Simulation summary

| crystal | system | functional | remark | O 1s XPS binding energy shift (initial-state approximation) referenced to the mean of all O sites in the defect-free film [eV] | initial-state O 1s core-level shift (CLS) from the same atom's binding energy in the pristine structure [eV] |
|---|---|---|---|---|---|
| amorphous InGaZnO4 (cooled at 3 K/ps) | O atom (bonded to 1 In and 2 Ga; 3.21 Å from the defect) at interstitial H (charge -1; as H on metal; nearest metals In at 1.9 Å, Zn at 1.9 Å, Zn at 2.5 Å, In at 3.2 Å and In at 3.3 Å) | r2SCAN | not checked against measurements; a learned potential made the glass; usually not the lowest form at this charge; includes a lasting rearrangement of the glass; without the cell's charged background, about 0.2 eV higher per unit of positive charge; with the core hole its sign may differ | -0.56 | 0.01 |